DFT results

We ran hybrid DFT (HSE06) on LaAuO3 (Ama2) and found that its ΔHf is -1.91 eV atom⁻¹. When Au2AsPSe8 (C2) is calculated with DFT-PBEsol, the ΔHf is 0.02 eV atom⁻¹. We ran DFT (r2SCAN) on In2Al2NAs3 (P-4m2) and found that its ΔHf is -0.33 eV atom⁻¹. We ran DFT (LDA) on WHf2S2Se4 (C2) (remark: doubtful: it includes the strain energy of another functional's geometry) and found that its ΔHf is -1.04 eV atom⁻¹.